Computed values

cubic Laves phase lanthanum dialuminide (Fd-3m, no. 227), at a pressure of 1.5 GPa by revPBE → density of states within about 0.2 eV of the Fermi energy 0.607 states/eV per atom
zirconium ditelluride (ZrTe2) (P-3m1, no. 164) by PBE+D3(BJ) → density of states within about 0.2 eV of the Fermi energy 0.337 states/eV per atom, average Fermi velocity 5.360 10⁵ m/s
Ir1 Mo1 Ru5 W1 (Amm2, no. 38), +2.4% [100]/[001] shear strain by MS2 → density of states within about 0.2 eV of the Fermi energy 0.787 states/eV per atom, energy difference ΔE with respect to the unstrained lattice 4.986 meV atom⁻¹, τ 4.774 GPa
Al1 Mn1 Pb1 (P4/nmm, no. 129) by SCAN → density of states within about 0.2 eV of the Fermi energy 0.517 states/eV per atom, spin polarization around the Fermi energy -33.22 %, maximum atom-resolved spin moment 3.195 μB
C5 Si3 Ta2 (R3m, no. 160) by SCAN → density of states within about 0.2 eV of the Fermi energy 0.167 states/eV per atom
Mo1 S4 Sn1, 2D sheet by GGA-PBE → density of states within about 0.2 eV of the Fermi energy 0.380 states/eV per atom
Heusler MnCo2Si by GGA-PBEsol → density of states within about 0.2 eV of the Fermi energy 0.300 states/eV per atom, average Fermi velocity 5.208 10⁵ m/s, spin polarization around the Fermi energy 97.05 %, maximum atom-resolved spin moment 2.935 μB, Drude plasma energy ħω_p averaged over directions 4.671 eV, directionally averaged resistivity–mean free path product 12.74 10⁻¹⁶ Ω m² [measured: ordered moment = 3.6 μB (L21, for Mn)]
CsCl-type SiRu (Pm-3m, no. 221) by GGA-PBE → density of states within about 0.2 eV of the Fermi energy 0.127 states/eV per atom
Co2 Fe3 Pt1 (P4/mmm, no. 123) by r2SCAN meta-GGA → density of states within about 0.2 eV of the Fermi energy 0.504 states/eV per atom, spin polarization around the Fermi energy -48.09 %, maximum atom-resolved spin moment 3.120 μB
Al1 C2 Mg1 Ni6 (P4/mmm, no. 123), at a pressure of 15 GPa by GGA-PBE → density of states within about 0.2 eV of the Fermi energy 0.512 states/eV per atom
Hf1 O4 W1 (P4/mmm, no. 123), ε_biax = +1% in the (110) plane by GGA-PBE → density of states within about 0.2 eV of the Fermi energy 0.833 states/eV per atom, energy difference ΔE with respect to the unstrained lattice 4.187 meV atom⁻¹, half-trace of the in-plane stress tensor (compression negative) 5.369 GPa
hexagonal cesium chromium trichloride (P6_3/mmc, no. 194), spins antiparallel between neighbouring (0001) planes by DFT-LDA → density of states within about 0.2 eV of the Fermi energy 1.050 states/eV per atom, maximum atom-resolved spin moment 3.488 μB [measured: CsCrCl3 (phase not stated): ordered moment = 3.2 μB (for Cr, neutron diffraction)]
MgSc (Pm-3m), on the lattice of MgEr by r2SCAN meta-GGA → density of states within about 0.2 eV of the Fermi energy 1.144 states/eV per atom, average Fermi velocity 3.621 10⁵ m/s
Al1 Fe3 Ge1 Mo3 (Pm, no. 6), ε_biax = +1.6% in the (010) plane by SCAN → density of states within about 0.2 eV of the Fermi energy 0.521 states/eV per atom, spin polarization around the Fermi energy -7.65 %, maximum atom-resolved spin moment 2.601 μB
ordered Sn0.5Si2Ge1.5C (Cm, no. 8), +2% (001) biaxial strain, out-of-plane dimension fixed by GGA-PBEsol → density of states within about 0.2 eV of the Fermi energy 0.071 states/eV per atom, energy difference ΔE with respect to the unstrained lattice 10.26 meV atom⁻¹, half-trace of the in-plane stress tensor (compression negative) 4.521 GPa
Na2Sb2O3S3 (R3) by DFT-LDA → density of states within about 0.2 eV of the Fermi energy 0.158 states/eV per atom
HgSbSe2 (P3m1) by PBE+rVV10L → density of states within about 0.2 eV of the Fermi energy 0.632 states/eV per atom, average Fermi velocity 2.577 10⁵ m/s
Fe3 O6 Te1 (R3, no. 146), +0.75% strain applied along the [0001] axis by GGA-PBE → density of states within about 0.2 eV of the Fermi energy 0.738 states/eV per atom, spin polarization around the Fermi energy -39.15 %, maximum atom-resolved spin moment 3.650 μB, energy difference ΔE with respect to the unstrained lattice 0.229 meV atom⁻¹, stress along the uniaxial loading direction (positive for tension) 0.724 GPa
ZrMoSiGe (Pmmm) by DFT-LDA → density of states within about 0.2 eV of the Fermi energy 0.577 states/eV per atom, average Fermi velocity 5.307 10⁵ m/s
Ta2Mo (Fmmm) by GGA-PBE → density of states within about 0.2 eV of the Fermi energy 0.900 states/eV per atom, average Fermi velocity 5.624 10⁵ m/s
Mn1 Ni6 Pt1 (P4/mmm, no. 123) by SCAN → density of states within about 0.2 eV of the Fermi energy 0.987 states/eV per atom, spin polarization around the Fermi energy -66.61 %, maximum atom-resolved spin moment 3.739 μB
Mo1 V1 (Cmmm, no. 65) by WC → density of states within about 0.2 eV of the Fermi energy 0.873 states/eV per atom, average Fermi velocity 5.104 10⁵ m/s
NbAg (P4/nmm), +1% biaxial strain in the (001) plane by MS2 → density of states within about 0.2 eV of the Fermi energy 0.751 states/eV per atom, average Fermi velocity 4.087 10⁵ m/s
C1 Si2 Sn1 (Pmm2, no. 25) by GGA-PBE → density of states within about 0.2 eV of the Fermi energy 0.252 states/eV per atom, average Fermi velocity 8.576 10⁵ m/s
Ba2 Nb1 O6 Ti1 (Fm-3m, no. 225) by DFT-LDA → density of states within about 0.2 eV of the Fermi energy 0.215 states/eV per atom
Cr1 Mo1 O6 (Pmm2, no. 25), keeping the WMoO6 lattice by GGA-PBE (remark: doubtful) → density of states within about 0.2 eV of the Fermi energy 0.208 states/eV per atom
Si1 Ti1 Y1 (P4/nmm, no. 129) by RPBE → density of states within about 0.2 eV of the Fermi energy 1.047 states/eV per atom
C1 N2 Nb1 W2 (P-6m2, no. 187), -1.2% strain applied along the [0001] axis by GGA-PBEsol → density of states within about 0.2 eV of the Fermi energy 0.275 states/eV per atom
V2Se5 (I4/mmm), at 6 GPa by GGA-PBEsol (remark: doubtful: the average over energy may be far from the value at the Fermi level itself, and can even change the other way) → density of states within about 0.2 eV of the Fermi energy 0.712 states/eV per atom
TaNbMo2P4 (P3m1), +5.4% shear strain between [1-100] and [0001] by AM05 → density of states within about 0.2 eV of the Fermi energy 0.433 states/eV per atom, energy difference ΔE with respect to the unstrained lattice 26.81 meV atom⁻¹, τ 10.73 GPa
Al1 Au1 Sn2 (P-3m1, no. 164) by r2SCAN meta-GGA → density of states within about 0.2 eV of the Fermi energy 0.355 states/eV per atom, average Fermi velocity 7.650 10⁵ m/s
NiAuSn8 (C222), -1% biaxial strain in the (001) plane by GGA-PBE → density of states within about 0.2 eV of the Fermi energy 0.416 states/eV per atom, energy difference ΔE with respect to the unstrained lattice 1.789 meV atom⁻¹, half-trace of the in-plane stress tensor (compression negative) -1.176 GPa